monoclinic HfO2 (P21/c, #14), Sc_Hf-Zr_Hf, charge +1, spin 1, about C1 symmetry, nucleus: O with 1 Sc at 2.16 Å and 2 Hf at 2.16 to 2.23 Å, with the most spin by DFT-HSE06 => smallest-magnitude principal value of the ¹⁷O hyperfine tensor 38.4 MHz, principal component of A(¹⁷O) with the second-largest magnitude 38.6 MHz, largest-magnitude principal value of the ¹⁷O hyperfine tensor -144 MHz, core correction A_1c to the ¹⁷O Fermi-contact hyperfine coupling 51.6 MHz
α-Al2O3, C_O-Y_Al, charge +1, spin 1/2, about C1 symmetry, nucleus: O with 4 Al at 1.84 to 1.99 Å, 2.49 Å from the atom with the most spin by DFT-HSE06 (remark: a lower, rearranged state exists) => smallest-magnitude principal value of the ¹⁷O hyperfine tensor -12.4 MHz, principal component of A(¹⁷O) with the second-largest magnitude -12.5 MHz, largest-magnitude principal value of the ¹⁷O hyperfine tensor -43.2 MHz, core correction A_1c to the ¹⁷O Fermi-contact hyperfine coupling 8.07 MHz